Simulation summary

G0W0@r2SCAN + r2SCAN relaxation energies run on zinc-blende ZnS (F-43m, No. 216), C_S center (remark: a charge may not be stable; an unsure finite-size correction; the host's gap may be too narrow; not converged with the cell's size; not checked against measurements) finished: (4+/3+) defect level above the top of the valence band = 0.33 eV
r2SCAN+rVV10//rev-vdW-DF2 run on reaction Ru(acac)2(CO)2* + O* → Ru(acac)2(CO)* + CO2* on Ru(0001) precovered with 5.0 O per nm², 1.59 nm² cell, acac: acetylacetonate (remark: the same calculation in rev-vdW-DF2 missed its lab check on clean surfaces' barriers; the barrier may be too low, as DFT didn't follow the whole path; DFT didn't follow the whole path) finished: activation energy relative to the separately adsorbed reactants = 1.74 eV
optB88-vdW//rev-vdW-DF2 run on Al(CH3CH(CH2)CH3)2F surface species on the Al-terminated (100) facet of NiAl (remark: the same calculation in rev-vdW-DF2 missed its lab check on binding energies; some starts fell apart, so it may be short-lived) finished: ΔG of adsorption at 200 °C and a pressure of 10 Pa, harmonic adsorbate model = -1.17 eV, ΔG of adsorption at 300 °C and a pressure of 10 Pa, harmonic adsorbate model = -0.87 eV, ΔG of adsorption at 400 °C and a pressure of 10 Pa, harmonic adsorbate model = -0.57 eV
r2SCAN on HSE06 geometries run on wurtzite AlN (P63mc), W on Al's site, charge 0, spin 3/2, about Cs symmetry, nucleus: Al with 4 N at 1.88 to 1.90 Å, 3.2 Å from the atom with the most spin (remark: the ground state is unsure; the isotropic part lacks core polarization) finished: ²⁷Al isotropic hyperfine coupling constant = 7.02 MHz, b(²⁷Al) = (A∥ − A_iso)/2 = 0.42 MHz
PBEsol run on α-cristobalite SiO2(101) with 4.9 single silanols per nm², band of the O-H stretch of OH bonded to Mg and Si (one mode per cell) at the reacting site after the step Mg-O-H* + HfCl4 → Mg-O-HfCl3* + HCl (earlier: MgCp2 binds at O-H and loses Cp as CpH, then H2O replaces the grafted group's Cp with OH, releasing CpH), 1.6 nm² cell (remark: the product may have lower forms) finished: bond length averaged over the stretching bonds = 0.979 Å
HSE06 ΔSCF run on Al2O3 on (0001)-oriented SiC (4H polytype), Al atom (bonded to 1 O at 1.79 Å, 1 C at 1.99 Å and 2 Al at 2.57 to 2.59 Å; 1.2 Å from the defect's centre; 1.2 Å into the amorphous Al2O3 from the interface at the C face (000-1) of 4H-SiC) at an O vacancy (charge -1; spin moment 1 μB; 1.8 Å into the amorphous Al2O3 from the interface at the C face (000-1) of 4H-SiC) in a stack (remark: atoms' shifts narrowly missed their lab check; one small model of the interface; the mean of any spin-split line; the frozen core made Al's shifts 12% off in test molecules) finished: ΔBE(Al 2p) vs. the interior mean of defect-free amorphous Al2O3 = -2.67 eV
HSE06 on r2SCAN geometries run on SiGe (F-43m) with Mn on 6.25% of the Si sites (1.5×10²¹ cm⁻³), ordered alloy, periodic array of neutral dopants, at the undoped r2SCAN lattice, no spin-orbit coupling (remark: not checked against measurements; its carriers are neither clearly free nor bound; the valence band edge is ill-defined) finished: mean energy of the lowest Mn d minority-channel level in the conduction band above the VB edge = 2.19 eV, lower band edge of the lowest minority-channel Mn d resonance in the conduction band with respect to the VBM = 2.05 eV, upper edge of the lowest minority-spin Mn d band in the conduction band, above the VBM = 2.32 eV, occupation of the lowest minority-spin Mn d level in the conduction band = 0.0 %, Mn weight of the lowest minority-spin Mn d level in the conduction band = 50 %
r2SCAN run on a-InZnO (In:Zn = 1:5), Zn atom (bonded to 4 O; to 5 O without the defect; 3.19 Å from the defect) at interstitial H (charge -1; as a hydroxyl; nearest metals Zn at 2.4 Å, Zn at 2.4 Å, Zn at 2.5 Å, Zn at 2.6 Å and Zn at 2.6 Å) (remark: such values missed their lab check; a learned potential made the glass; it may ionize in a larger cell; metals trap two of the electrons, and in HSE06 such forms are almost never as stable as charge +1; includes a lasting rearrangement of the glass) finished: ⁶⁷Zn C_Q = -17.6 MHz, quadrupolar asymmetry parameter ηQ = 0.80